First-principles data

With optB86b-vdW on r2SCAN geometries, we obtain for vacancy-mediated migration of palladium in tetragonal IrO₂ (space group No. 136) (on Ir's site, paired with a vacancy of Ir, rich limits set by the pure elements or spontaneous vacancies, ignoring other compounds) (remark: the same calculation in r2SCAN missed its lab check; a structure wasn't relaxed in its final electronic state; diffusion in real samples may be far faster) an activation energy of diffusion with equilibrium vacancies (Ir-rich) of 7.32 eV and an activation energy of diffusion with equilibrium vacancies (O-rich) of 4.48 eV.

Calculations on Y migration by the vacancy mechanism in Ti5Si3 (space group P63/mcm) (on Ti's site, paired with a vacancy of Ti, rich limits set by the pure elements or spontaneous vacancies, ignoring other compounds) with PBEsol on r2SCAN geometries (remark: the same calculation in r2SCAN missed its lab check; an upper bound; diffusion in real samples may be far faster) yield an activation energy of diffusion with equilibrium vacancies (Ti-rich) of 5.74 eV and an activation energy of diffusion with equilibrium vacancies (Si-rich) of 4.40 eV.

Calculations on vacancy-mediated migration of antimony in cubic Mo₃Al (space group No. 223) (starting from Sb on Mo's site and a vacancy of Mo, whose lowest pair has Sb moved to Al's site, rich limits set by the pure elements or spontaneous vacancies, ignoring other compounds) with RPBE on r2SCAN geometries (remark: the same calculation in r2SCAN missed its lab check; an upper bound; diffusion in real samples may be far faster) yield an activation energy of diffusion with equilibrium vacancies (Mo-rich) of 4.91 eV and an activation energy of diffusion with equilibrium vacancies (Al-rich) of 4.60 eV.

With optB86b-vdW on r2SCAN geometries, we obtain for vacancy-mediated migration of rhodium in hexagonal MoC (space group No. 187) (on Mo's site, paired with a vacancy of Mo, rich limits set by the pure elements or spontaneous vacancies, ignoring other compounds) (remark: the same calculation in r2SCAN missed its lab check; diffusion in real samples may be far faster) an activation energy of diffusion with equilibrium vacancies (Mo-rich) of 8.99 eV and an activation energy of diffusion with equilibrium vacancies (C-rich) of 8.54 eV.

With DFT-r2SCAN, we obtain for Zn migration by the vacancy mechanism in Ta2C (space group P-3m1) (on Ta's site, paired with a vacancy of Ta, rich limits set by the pure elements or spontaneous vacancies, ignoring other compounds) (remark: this method missed its lab check; diffusion in real samples may be far faster) an activation energy of diffusion with equilibrium vacancies (Ta-rich) of 8.28 eV and an activation energy of diffusion with equilibrium vacancies (C-rich) of 7.19 eV.

With DFT-r2SCAN, we obtain for vacancy-mediated migration of gold in orthorhombic RhSi (space group No. 62) (on Si's site, paired with a vacancy of Si, axes b < a < c, rich limits set by the pure elements or spontaneous vacancies, ignoring other compounds) (remark: this method missed its lab check; diffusion in real samples may be far faster) an activation energy of diffusion with equilibrium vacancies (Rh-rich) of 1.62 eV and an activation energy of diffusion with equilibrium vacancies (Si-rich) of 3.32 eV.

Calculations on vacancy-mediated migration of bismuth in tetragonal Ti₂N (space group No. 136) (on Ti's site, paired with a vacancy of Ti, rich limits set by the pure elements or spontaneous vacancies, ignoring other compounds) with PBEsol on r2SCAN geometries (remark: the same calculation in r2SCAN missed its lab check; diffusion in real samples may be far faster) yield an activation energy of diffusion with equilibrium vacancies (Ti-rich) of 4.34 eV and an activation energy of diffusion with equilibrium vacancies (N-rich) of 2.14 eV.

Calculations on vacancy-mediated migration of indium in cubic RuSi (space group No. 221) (on Ru's site, paired with a vacancy of Ru, rich limits set by the pure elements or spontaneous vacancies, ignoring other compounds) with RPBE on r2SCAN geometries (remark: the same calculation in r2SCAN missed its lab check; may not be converged with the cell's size; diffusion in real samples may be far faster) yield an activation energy of diffusion with equilibrium vacancies (Ru-rich) of 3.87 eV and an activation energy of diffusion with equilibrium vacancies (Si-rich) of 3.40 eV.

With RPBE on r2SCAN geometries, we obtain for Sb migration by the vacancy mechanism in Au (space group Fm-3m) (on Au's site, paired with a vacancy of Au) (remark: the same calculation in r2SCAN missed its lab check on differences between solutes) an activation energy of diffusion with equilibrium vacancies of 0.64 eV and an activation energy of diffusion at a fixed vacancy concentration of 0.35 eV.

With DFT-r2SCAN, we obtain for vacancy-mediated migration of zirconium in cubic PtAl₂ (space group No. 225) (on Al's site, paired with a vacancy of Al, rich limits set by the pure elements or spontaneous vacancies, ignoring other compounds) (remark: this method missed its lab check; diffusion in real samples may be far faster) an activation energy of diffusion with equilibrium vacancies (Pt-rich) of 1.83 eV and an activation energy of diffusion with equilibrium vacancies (Al-rich) of 3.28 eV.

With optB86b-vdW on r2SCAN geometries, we obtain for vacancy-mediated migration of cadmium in cubic Ir (space group No. 225) (on Ir's site, paired with a vacancy of Ir) (remark: the same calculation in r2SCAN missed its lab check on differences between solutes) an activation energy of diffusion with equilibrium vacancies of 4.02 eV and an activation energy of diffusion at a fixed vacancy concentration of 2.26 eV.

Calculations on vacancy-mediated migration of sodium in hexagonal Ta₂AlC (space group No. 194) (on Al's site, paired with a vacancy of Al) with PBEsol on r2SCAN geometries (remark: the same calculation in r2SCAN missed its lab check; diffusion in real samples may be far faster) yield an activation energy of diffusion with equilibrium vacancies (against bulk Al) of 3.96 eV.

With RPBE on r2SCAN geometries, we obtain for vacancy-mediated migration of iridium in cubic TaC (space group No. 225) (on Ta's site, paired with a vacancy of Ta, rich limits set by the pure elements or spontaneous vacancies, ignoring other compounds) (remark: the same calculation in r2SCAN missed its lab check; diffusion in real samples may be far faster) an activation energy of diffusion with equilibrium vacancies (Ta-rich) of 6.55 eV and an activation energy of diffusion with equilibrium vacancies (C-rich) of 6.14 eV.

With RPBE on r2SCAN geometries, we obtain for vacancy-mediated migration of titanium in orthorhombic IrSi (space group No. 62) (on Ir's site, paired with a vacancy of Ir, axes b < a < c, rich limits set by the pure elements or spontaneous vacancies, ignoring other compounds) (remark: the same calculation in r2SCAN missed its lab check; an upper bound; diffusion in real samples may be far faster) an activation energy of diffusion with equilibrium vacancies (Ir-rich) of 4.39 eV and an activation energy of diffusion with equilibrium vacancies (Si-rich) of 3.06 eV.

Calculations on vacancy-mediated migration of gold in hexagonal MoP (space group No. 187) (on P's site, paired with a vacancy of P, rich limits set by the pure elements or spontaneous vacancies, ignoring other compounds) with DFT-r2SCAN (remark: this method missed its lab check; diffusion in real samples may be far faster) yield an activation energy of diffusion with equilibrium vacancies (Mo-rich) of 3.47 eV and an activation energy of diffusion with equilibrium vacancies (P-rich) of 4.88 eV.